face-centered cubic ruthenium, substitutional Pd (Pd_Ru), sublattice concentration 1/27; r²SCAN; ΔE_sub: 0.2 eV
LaMnIn5 [P4/mmm]; BEEF-vdW; density of states within about 0.4 eV of the Fermi energy: 0.621 states/eV per atom; spin polarization near EF: -27.40 %; max. atomic spin moment ms: 3.015 Bohr magnetons
Hf4Nb3WC6 [P1]; GGA-PBEsol; E_f: -0.8 eV atom⁻¹
SnGeBi2Te5 [R3m], neutral Ge on the Sn site (Ge_Sn), 36-atom supercell, elemental reference states; HSE (remark: doubtful: it includes the strain energy of another functional's geometry); formation energy: 0.4 eV
Pd2B [Pnnm], Mo incorporated on the Pd sublattice (Mo_Pd), sublattice concentration 1/16; r²SCAN; ΔE_sub: 1.7 eV
(11-20) potassium metathioborate surface [R-3c], d_slab = 7.8 Å; GGA-PBEsol; γ_surf: 0.2 J/m²
(11-20) B8 barium oxide surface, d_slab = 11.2 Å; r²SCAN; E_vac − E_VBM: 2.1 eV; vs lab value: BaO (Fm-3m): ionisation energy = 5 eV (photoemission threshold)
Co2Zr3Si4 [C2/m], Hf incorporated on the Zr sublattice (Hf_Zr) (8-fold site), doped with 16.7% hafnium; HSE; density of states within about 0.4 eV of the Fermi energy: 0.393 states/eV per atom
Ca2Mg5As3N2 [I4/mmm], neutral Ca vacancy, 24-atom cell, from the pure elements; MACE-MPA-0 (machine-learned potential); formation energy: 4.3 eV
In2Al3PAs4 [I-4m2], neutral native As interstitial (As_i), 30-atom simulation cell; r²SCAN+D3(BJ)-ATM; theoretical largest energy gap near the Fermi level: 0.772 eV; theoretical ε(lowest unoccupied) − ε(highest occupied): 0.000 eV
(100) yttrium nickelate surface [Pnma], d_slab = 11.0 Å; r²SCAN; γ_surf: 1.5 J/m²
ErAu4 [I4/m]; PBEsol+U; magnetic moment: 0.6 μB per atom